- vapor-phase ligand metathesis of SiH2I2 with AlCl3 giving SiHClI2 and AlHCl2: ωB97M-V//ωB97X-D3(BJ) (remark: not checked against measurements) reaction enthalpy ΔH<sub>r</sub> (298 K) 55.7 kJ/mol, ΔG of reaction at 100 °C and 1 bar 51.3 kJ/mol, ΔG of reaction at 200 °C and 1 bar 50.2 kJ/mol, ΔG of reaction at 300 °C and 1 bar 49.0 kJ/mol, ΔG of reaction at 400 °C and 1 bar 47.8 kJ/mol
- gas-phase reaction Ba(OEt)2 → Ba(OH)(OEt) + C2H4: ωB97M-V//PBE0-D3(BJ) (remark: not checked against measurements) ΔrH(298 K) 55.5 kJ/mol, ΔG<sub>rxn</sub> at 298 K and 1 bar 8 kJ/mol, ΔG<sub>rxn</sub> at 500 K and 1 bar -27 kJ/mol, ΔG<sub>rxn</sub> at 700 K and 1 bar -62 kJ/mol
- gas-phase reaction TaI3 → TaI2 + I: ωB97M(2)//PBE0-D3(BJ) (remark: not checked against measurements; a ground state's spin is unsure) heat of reaction, ΔH, at 298 K 321.2 kJ/mol
- the gas-phase reaction Co(dmap)2 + H2O → Co(OH)(dmap) + Hdmap, dmap: 1-dimethylamino-2-propoxo: r²SCAN-D4//PBE0-D3(BJ) (remark: not checked against measurements) ΔrH(298 K) 111.9 kJ/mol
- gas-phase ligand-exchange reaction RhCl(CO)<sub>2</sub> + AlI<sub>3</sub> → RhI(CO)<sub>2</sub> + AlClI<sub>2</sub>: PW6B95-D3(BJ)//ωB97X-D3(BJ) (remark: not checked against measurements) reaction enthalpy ΔH<sub>r</sub> (298 K) -39.6 kJ/mol
- the gas-phase reaction O3 → O2 + O: ωB97M(2)//PBE0-D3(BJ) (remark: not checked against measurements) heat of reaction, ΔH, at 298 K 73.6 kJ/mol
- gas-phase reaction HfCl3(OiPr) → HfCl3(OH) + propene: ωB97M(2)//PBE0-D3(BJ) (remark: not checked against measurements) ΔrH(298 K) 83.7 kJ/mol
- gas-phase reaction Al(CH3CH(CH2)CH3)2Br → Al(CH3CH(CH2)CH3)2 + Br: RPBE//PBE0-D3(BJ) (remark: not checked against measurements) heat of reaction, ΔH, at 298 K 407.6 kJ/mol